Calculated properties

1. beta-Ga$_2$O$_3$ (space group C2/m, No. 12), Sr at the Ga position ($\mathrm{Sr_{Ga}}$), charge 0, spin 1/2, on the Ga site with 6 O at a mean 2.00 Å, about C1 symmetry, nucleus: Ga with 6 O at 1.93 to 2.06 Å, 4.1 Å from the atom with the most spin: DD-PBE0 on HSE06 geometries (remark: a lower, rearranged state exists) C$_Q$(⁶⁹Ga) 18.1 MHz, Voronoi atomic spin population ρ 0.001 electrons
2. wurtzite GaN, S–Fe defect pair ($\mathrm{S_{N}}$–$\mathrm{Fe_{Ga}}$), charge 0, spin 2, about Cs symmetry, nucleus: Ga with 4 N at 1.95 to 1.96 Å, 4.76 Å from the atom with the most spin: PBEsol on HSE06 geometries C$_Q$(⁶⁹Ga) 1.98 MHz, Voronoi atomic spin population ρ 0.009 electrons